Computed values

DFT (LDA) predicts that the HgAg2SiSe3Te (010) surface in Cm (16.7 Å thick film) has an electron affinity χ of 5.18 eV.